DFT results

compound	symmetry	system	observed	method	remark	result
monoclinic Si₄C₃Ge	Pm	-	-	DFT-PBEsol	-	near-Fermi-level density of states (DOS, window half-width ≈ 0.4 eV) 0.130 states/eV per atom
monoclinic ordered In₀.₇₅Ga₀.₂₅Sb	Cm	(010) slab, 6.9 Å film	-	vdW-DF-cx	-	ionization potential (IP) 4.56 eV
tetragonal Ga₅Mo₂	P4/mbm	(100) slab, 4.6 Å film	-	DFT-PBE	-	near-Fermi-level density of states (DOS, window half-width ≈ 0.2 eV) 0.465 states/eV per atom
hexagonal ordered W₀.₂₅Mo₀.₇₅S₂	P6̄m2	neutral Liᵢ, 48-atom cell, from the pure elements	-	PBE+D3(BJ)	-	formation enthalpy -0.59 eV
cubic Y₄PS₃	Pm3̄m	-	-	DFT (LDA)	-	near-Fermi-level density of states (DOS, window half-width ≈ 0.4 eV) 0.345 states/eV per atom
monoclinic W₃NbTe₈	Pm	neutral V_Te (site 3 of 8), 24-atom cell, from the pure elements	-	r²SCAN+D3(BJ)	-	formation enthalpy 2.99 eV
monoclinic SnSSe	C2/m	Nb_Sn (next to 2 S and 4 Se), 8.33% Nb	-	PBE+D3(BJ)	-	cell parameter a 13.48 Å; lattice parameter b 3.753 Å; lattice parameter c 6.474 Å; mean distance between the dopant and its 6 nearest neighbours 2.581 Å; volumetric strain based on volume per atom -0.203 %
brookite TiO2	Pbca	(010) surface, 4.6 Å film	TiO2 (brookite, Pbca): mean surface energy 1 J/m² (calorimetry)	SevenNet-0 (machine-learned potential)	-	surface energy 0.54 J m-2
cubic BiCoTi	F4̄3m	(110) slab, 10.5 Å film	-	LAK	-	ionization potential (IP) 4.25 eV
trigonal SnGeSi	P3m1	Bi_Ge (next to 1 Ge and 3 Sn), 1 in 8	-	DFT (r2SCAN)	-	substitutional energy 1.20 eV
rhombohedral ordered InP₀.₅As₀.₅	R3m	-	-	PBE+D3(BJ)	doubtful: it includes the strain energy of another functional's geometry	ΔHf -0.19 eV/atom
monoclinic Al₈NbTi₂	Cm	-	-	DFT (LDA)	doubtful: it includes the strain energy of another functional's geometry	mixing enthalpy with respect to C2/m Nb₃Al₈ and C2/m Ti₃Al₈ -5.495 meV per atom
monoclinic ZnCd₄MgSeS₅	Pm	-	-	DFT (LDA)	-	average bond length from Se to its 4 closest atoms 2.505 Å; average bond length from S to its 4 closest atoms 2.467 Å
tetragonal In₂AsBi	P4mm	isolated sheet, 2 layers	-	r²SCAN+D3(BJ)	doubtful	E_vac − EF 4.17 eV
orthorhombic VTaP₂	Imm2	(100) slab, 9.6 Å film	-	rVV10	doubtful: it includes the strain energy of another functional's geometry	surface energy 2.81 J m-2
orthorhombic ruthenium diboride	Pmmn	-	-	DFT-PBEsol	-	near-Fermi-level density of states (DOS, window half-width ≈ 0.2 eV) 0.216 states/eV per atom